Calculated properties

NpAl3 (Pm-3m) by LDA (remark: not the ground state) → density of states within about 0.2 eV of the Fermi level 1.853 states/eV per atom, mean Fermi velocity 1.179 10⁵ m/s, spin polarisation near the Fermi level 76.13 %, largest spin moment on one atom 3.303 μB; vs lab value: ordered moment = 1.2 μB (AuCu3 type, for Np, neutron diffraction or Mössbauer)
Sn2GeSi5 (Imm2) by MS1 (remark: doubtful: it includes the strain energy of another functional's geometry) → formation energy 0.2 eV per atom
triclinic C6H8O4 (P1, No. 1) by HSE06+D3 (remark: doubtful) → hole mass (harmonic mean over directions) 4.837 m_e
tetragonal CrFe2Ru (I-4m2, No. 119) by PBEsol (remark: doubtful) → formation energy 0.1 eV per atom
orthorhombic MgZnPI (Pmm2, No. 25) by PBEsol → volume 27 Å³ per atom
tetragonal SmAg2Ge2 (I4/mmm, No. 139), (001) biaxial strain, ε = -2% by MACE-MPA-0 (machine-learned potential) → energy relative to the unstrained cell 6.589 meV/atom, mean in-plane stress, positive in tension -2.674 GPa
tetragonal MnCo2Tl3 (P4/mmm, No. 123) by r²SCAN → lattice constant a 3.261 Å, lattice constant c 10.26 Å, density 11.97 g/cm³, mean distance to the nearest neighbour 2.832 Å
orthorhombic Cs2GeClBr3 (Immm, No. 71) by HSE06 → lattice constant a 5.335 Å, lattice constant b 5.550 Å, lattice constant c 18.12 Å, density 3.797 g/cm³, mean distance to the nearest neighbour 3.018 Å, shortest distance from Cl to its first shell of neighbours 2.668 Å